Calculated properties

- 4H-SiC, carbon-site sulfur adjacent to a nitrogen interstitial defect (S_C–N_i), at the h site of C, total magnetic moment 0 μ_B for q = +1 and 1 μ_B for q = 0, metastable configuration for q = 0: DFT-HSE06 (remark: one charge is never the lowest (negative U); such energies were too low in their lab check) vertical photoionization energy (electron release from charge 0) 0.80 eV, vertical emission energy if radiative (hole capture at charge 0) 2.34 eV
- ordered Hf0.5Zr0.5O2 (Pc), hafnium-site tantalum adjacent to a hydrogen interstitial defect (Ta_Hf–H_i), total magnetic moment 1 μB for q = -1 and 0 μB for q = -2, metastable configuration at q = -1: DD-r²SCAN (remark: a lower electronic state was found; such values missed their lab check) vertical photoionization energy (electron release from charge -2) 2.38 eV
- hexagonal La2O3, lanthanum-site chromium (Cr_La), overall spin moment 1 μB when the defect charge is +4, 0 μB when it is +3: DD-r²SCAN (remark: an unsure charge correction; the host also self-traps holes; such values missed their lab check) vertical photoionization energy (hole release from charge +4) 2.01 eV
- α-Al2O3 (R-3c), As on Al's site, net spin 0 μB at charge -2 and 1 μB at charge -3: DFT-r2SCAN (remark: one charge is never the lowest (negative U); such energies were too low in their lab check) vertical photoionization energy (electron release from charge -3) 2.27 eV, vertical emission energy if radiative (hole capture at charge -3) 4.88 eV